Compound	Case	Functional	Remark	Result
indium zinc oxide (amorphous, 1 In per 5 Zn)	Zn atom (bonded to 4 O; 2.98 Å from the defect) at interstitial H (charge +1; as a hydroxyl; nearest metals Zn at 2.3 Å, Zn at 2.4 Å, Zn at 2.6 Å, Zn at 2.7 Å and Zn at 2.8 Å)	LAK on r2SCAN geometries	such values missed their lab check; a learned potential made the glass; includes a lasting rearrangement of the glass; the sign means little, as η is near 1	⁶⁷Zn quadrupolar coupling constant C_Q -15.5 MHz
amorphous Ga-Zn oxide (Ga:Zn = 2:1)	Zn atom (bonded to 4 O at 1.94 to 2.04 Å), defect-free, quenched sample 4	HSE06 on r2SCAN geometries	such values missed their lab check; a learned potential made the glass	⁶⁷Zn quadrupolar coupling constant C_Q -17.5 MHz
gallium zinc oxide (amorphous, 1 Ga per 5 Zn)	Zn atom (bonded to 4 O; 2.85 Å from the defect) at an O vacancy holding one H (charge +1; as H on metal; the missing O was bonded to 1 Ga and 3 Zn; nearest metals Zn at 1.9 Å, Ga at 2.0 Å, Zn at 2.0 Å, Zn at 2.4 Å and Zn at 3.1 Å)	r2SCAN	such values missed their lab check; a learned potential made the glass	⁶⁷Zn quadrupolar coupling constant C_Q -27.8 MHz; EFG tensor asymmetry 0.63
gallium zinc oxide (amorphous, 1 Ga per 1 Zn)	Zn atom (bonded to 4 O; 3.90 Å from the defect) at an O vacancy (charge +2; the missing O was bonded to 2 Ga and 1 Zn; nearest metals Zn at 2.5 Å, Ga at 2.9 Å, Ga at 2.9 Å, Zn at 2.9 Å and Ga at 3.1 Å)	LAK on r2SCAN geometries	such values missed their lab check; a learned potential made the glass; includes a lasting rearrangement of the glass	⁶⁷Zn quadrupolar coupling constant C_Q 36.4 MHz
gallium zinc oxide (amorphous, 1 Ga per 2 Zn)	Zn atom (with a share of the trapped electrons; neighbours O at 1.93, 2.03 and 2.07 Å; nearest metal Zn at 2.40 Å; 1.83 Å from the defect) at an O vacancy (charge 0; the missing O was bonded to 1 Ga and 3 Zn; nearest metals Zn at 1.7 Å, Zn at 1.8 Å, Zn at 1.9 Å, Ga at 3.0 Å and Zn at 3.2 Å)	HSE06 on r2SCAN geometries	such values missed their lab check; a learned potential made the glass; includes a lasting rearrangement of the glass; the sign means little, as η is near 1	⁶⁷Zn quadrupolar coupling constant C_Q -19.7 MHz; EFG tensor asymmetry 0.96
indium zinc oxide (amorphous, 1 In per 3 Zn)	Zn atom (bonded to 4 O; 3.61 Å from the defect) at interstitial H (charge -1; as a hydroxyl; nearest metals Zn at 2.3 Å, Zn at 2.4 Å, Zn at 2.4 Å, In at 2.7 Å and Zn at 2.8 Å)	HSE06 on r2SCAN geometries	such values missed their lab check; a learned potential made the glass; it may ionize in a larger cell; metals trap two of the electrons, and in HSE06 such forms are almost never as stable as charge +1; includes a lasting rearrangement of the glass	⁶⁷Zn quadrupolar coupling constant C_Q -16.9 MHz
indium zinc oxide (amorphous, 1 In per 2 Zn)	Zn atom (bonded to 5 O; to 4 O without the defect; 2.14 Å from the defect) at an O vacancy (charge +2; the missing O was bonded to 2 In and 2 Zn; nearest metals Zn at 2.1 Å, Zn at 2.3 Å, In at 2.4 Å, In at 2.4 Å and Zn at 2.8 Å)	r2SCAN	such values missed their lab check; a learned potential made the glass; includes a lasting rearrangement of the glass	⁶⁷Zn quadrupolar coupling constant C_Q 20.7 MHz; EFG tensor asymmetry 0.13
InGaZnO4 quenched into the amorphous state at 3 K ps⁻¹	Zn atom (bonded to 4 O; 3.44 Å from the defect) at an O vacancy with one H 2.2 Å away (charge -1; as H on metal; the missing O was bonded to 2 Ga and 1 Zn; the metals nearest to the vacant site are Ga at 1.6 Å, Ga at 1.6 Å, Zn at 2.1 Å, Ga at 3.2 Å and Zn at 3.4 Å)	r2SCAN	such values missed their lab check; a learned potential made the glass; metals trap two of the electrons, and in HSE06 such forms are almost never as stable as charge +1	⁶⁷Zn quadrupolar coupling constant C_Q -18.3 MHz; EFG tensor asymmetry 0.70